First-principles data

orthorhombic GeO₂ (Ima2, #46) | r²SCAN | 11 component of the elastic stiffness tensor in Voigt notation: 110 GPa | 12 component of the elastic stiffness tensor in Voigt notation: 48.3 GPa | 13 component of the elastic stiffness tensor in Voigt notation: 15.0 GPa | 22 component of the elastic stiffness tensor in Voigt notation: 37.7 GPa | 23 component of the elastic stiffness tensor in Voigt notation: 5.0 GPa | 33 component of the elastic stiffness tensor in Voigt notation: 43.7 GPa
trigonal rubidium vanadium oxide Rb₃V₅O₁₄ (P31m, #157) | r²SCAN | 11 component of the elastic stiffness tensor in Voigt notation: 132 GPa | 12 component of the elastic stiffness tensor in Voigt notation: 70.5 GPa | 13 component of the elastic stiffness tensor in Voigt notation: 21.7 GPa | 33 component of the elastic stiffness tensor in Voigt notation: 25.7 GPa | 44 component of the elastic stiffness tensor in Voigt notation: 17.4 GPa | 15 component of the elastic stiffness tensor in Voigt notation: -1.1 GPa
tetragonal TlSb₄F₁₃ (I-4, #82) | r²SCAN | 16 component of the elastic stiffness tensor in Voigt notation: 4.7 GPa
orthorhombic CsGdSiS₄ (P2₁2₁2₁, #19) | r2SCAN+rVV10 and HSE06 | 11 component of the elastic stiffness tensor in Voigt notation: 52.3 GPa | 12 component of the elastic stiffness tensor in Voigt notation: 15.6 GPa | 13 component of the elastic stiffness tensor in Voigt notation: 11.6 GPa | 22 component of the elastic stiffness tensor in Voigt notation: 70.0 GPa | 23 component of the elastic stiffness tensor in Voigt notation: 11.6 GPa | 33 component of the elastic stiffness tensor in Voigt notation: 50.1 GPa
pseudo-orthorhombic CaAl₂Si₂O₈ | r²SCAN | 11 component of the elastic stiffness tensor in Voigt notation: 104 GPa | 12 component of the elastic stiffness tensor in Voigt notation: 56.4 GPa | 13 component of the elastic stiffness tensor in Voigt notation: 44.1 GPa | 22 component of the elastic stiffness tensor in Voigt notation: 140 GPa | 23 component of the elastic stiffness tensor in Voigt notation: 51.9 GPa | 33 component of the elastic stiffness tensor in Voigt notation: 157 GPa
W6PCl17 (C2) | r2SCAN+U+rVV10 and PBEsol+U | 44 component of the elastic stiffness tensor in Voigt notation: 7.0 GPa | 55 component of the elastic stiffness tensor in Voigt notation: 11.8 GPa | 66 component of the elastic stiffness tensor in Voigt notation: 10.4 GPa | 15 component of the elastic stiffness tensor in Voigt notation: 3.2 GPa | 25 component of the elastic stiffness tensor in Voigt notation: -1.5 GPa | 35 component of the elastic stiffness tensor in Voigt notation: -4.3 GPa
Ba2V3O9 (P21) | PBEsol+U | 46 component of the elastic stiffness tensor in Voigt notation: -0.2 GPa
monoclinic zinc manganese selenide Zn₂MnSe₃ (Cc, #9) | r2SCAN and PBEsol+U | 44 component of the elastic stiffness tensor in Voigt notation: 20.6 GPa | 55 component of the elastic stiffness tensor in Voigt notation: 20.6 GPa | 66 component of the elastic stiffness tensor in Voigt notation: 26.3 GPa | 15 component of the elastic stiffness tensor in Voigt notation: 8.7 GPa | 25 component of the elastic stiffness tensor in Voigt notation: -7.9 GPa | 35 component of the elastic stiffness tensor in Voigt notation: 0.2 GPa
orthorhombic magnesium mercury sulfide MgHg₂S₃ (Imm2, #44) | r2SCAN+rVV10 and r2SCAN | 44 component of the elastic stiffness tensor in Voigt notation: 23.0 GPa | 55 component of the elastic stiffness tensor in Voigt notation: 22.9 GPa | 66 component of the elastic stiffness tensor in Voigt notation: 8.5 GPa
orthorhombic barium strontium magnesium phosphide BaSrMgP₂ (Cmc2₁, #36) | r2SCAN+rVV10 and r2SCAN | 11 component of the elastic stiffness tensor in Voigt notation: 88.3 GPa | 12 component of the elastic stiffness tensor in Voigt notation: 15.3 GPa | 13 component of the elastic stiffness tensor in Voigt notation: 28.8 GPa | 22 component of the elastic stiffness tensor in Voigt notation: 56.9 GPa | 23 component of the elastic stiffness tensor in Voigt notation: 38.0 GPa | 33 component of the elastic stiffness tensor in Voigt notation: 79.7 GPa
AgCuCdSiS4 (I-4) | r²SCAN | 16 component of the elastic stiffness tensor in Voigt notation: -1.0 GPa
Ba3CrO6 (Cmc21) | r²SCAN | 11 component of the elastic stiffness tensor in Voigt notation: 55.1 GPa | 12 component of the elastic stiffness tensor in Voigt notation: 25.0 GPa | 13 component of the elastic stiffness tensor in Voigt notation: 25.6 GPa | 22 component of the elastic stiffness tensor in Voigt notation: 50.0 GPa | 23 component of the elastic stiffness tensor in Voigt notation: 25.6 GPa | 33 component of the elastic stiffness tensor in Voigt notation: 83.6 GPa
tetragonal copper molybdenum selenide Cu₂MoSe₄ (I-42m, #121) | r2SCAN+rVV10 and r2SCAN | 11 component of the elastic stiffness tensor in Voigt notation: 100 GPa | 12 component of the elastic stiffness tensor in Voigt notation: 15.1 GPa | 13 component of the elastic stiffness tensor in Voigt notation: 12.6 GPa | 33 component of the elastic stiffness tensor in Voigt notation: 30.6 GPa | 44 component of the elastic stiffness tensor in Voigt notation: 12.3 GPa | 66 component of the elastic stiffness tensor in Voigt notation: 23.3 GPa
wurtzite-stannite Cu₂MgSiS₄ | r²SCAN | 11 component of the elastic stiffness tensor in Voigt notation: 125 GPa | 12 component of the elastic stiffness tensor in Voigt notation: 63.0 GPa | 13 component of the elastic stiffness tensor in Voigt notation: 54.3 GPa | 22 component of the elastic stiffness tensor in Voigt notation: 118 GPa | 23 component of the elastic stiffness tensor in Voigt notation: 49.4 GPa | 33 component of the elastic stiffness tensor in Voigt notation: 147 GPa
LiUO3 (R3c) | r2SCAN+U and HSE06 | 11 component of the elastic stiffness tensor in Voigt notation: 175 GPa | 12 component of the elastic stiffness tensor in Voigt notation: 55.9 GPa | 13 component of the elastic stiffness tensor in Voigt notation: 58.0 GPa | 33 component of the elastic stiffness tensor in Voigt notation: 142 GPa | 44 component of the elastic stiffness tensor in Voigt notation: 73.6 GPa | 14 component of the elastic stiffness tensor in Voigt notation: -19.7 GPa
monoclinic ordered Mg₀.₅Cd₀.₅Te₀.₇₅Se₀.₂₅ (C2, #5) | r2SCAN+rVV10 and r2SCAN | 11 component of the elastic stiffness tensor in Voigt notation: 62.2 GPa | 12 component of the elastic stiffness tensor in Voigt notation: 38.0 GPa | 13 component of the elastic stiffness tensor in Voigt notation: 30.2 GPa | 22 component of the elastic stiffness tensor in Voigt notation: 53.8 GPa | 23 component of the elastic stiffness tensor in Voigt notation: 37.5 GPa | 33 component of the elastic stiffness tensor in Voigt notation: 60.6 GPa